compound; space group; functional; result
Ga₂InSr₅; I4/mcm; r2SCAN; "smallest gallium–gallium separation d_min 2.45 Å; shortest Sr–Ga bond length 3.39 Å; shortest Sr–In bond length 3.59 Å"
Au₃Pd₂; Cmcm; r2SCAN; shortest Pd–Au bond length 2.80 Å
In₃CdMg₄; P4/mmm; r2SCAN; "shortest Mg–Cd bond length 3.06 Å; shortest Mg–In bond length 3.16 Å"
Ga₃Nb₄Sc₂C₃; C2/c; r2SCAN; "shortest Nb–C bond length 2.15 Å; shortest Sc–C bond length 2.31 Å; shortest Nb–Ga bond length 2.80 Å"
VRh6Pt5; Cmmm; r2SCAN; "shortest Rh–Pt bond length 2.61 Å; shortest V–Rh bond length 2.66 Å; smallest platinum–platinum separation d_min 2.71 Å"
Sn₂Hf₆Ge; P6̄2m; r2SCAN; "shortest Hf–Ge bond length 2.68 Å; shortest Hf–Sn bond length 2.91 Å"
Pb₃NiZr₅; P6₃/mcm; r2SCAN; "shortest Zr–Ni bond length 2.61 Å; smallest zirconium–zirconium separation d_min 2.96 Å; shortest Zr–Pb bond length 3.01 Å"
In₃Ir₂Sr₃; Cmcm; r2SCAN; "shortest Ir–In bond length 2.69 Å; shortest Sr–In bond length 3.24 Å; shortest Sr–Ir bond length 3.33 Å"
C₁₂H₉NO₃S₂; P1̄; r2SCAN+rVV10; "shortest C–H bond length 1.08 Å; shortest C–N bond length 1.16 Å; shortest C–O bond length 1.34 Å; smallest carbon–carbon separation d_min 1.37 Å; shortest C–S bond length 1.71 Å"
Ir₅NiY₆; Cmmm; r2SCAN; "shortest Y–Ir bond length 2.94 Å; shortest Y–Ni bond length 2.95 Å"
Al₃Mg₃Sc₂; P6̄m2; r2SCAN; "shortest Mg–Al bond length 2.98 Å; shortest Sc–Al bond length 2.98 Å; shortest Sc–Mg bond length 3.01 Å"
PaRbTe₃; P6₃/mmc; r2SCAN+rVV10; "shortest Pa–Te bond length 3.01 Å; shortest Rb–Te bond length 3.99 Å"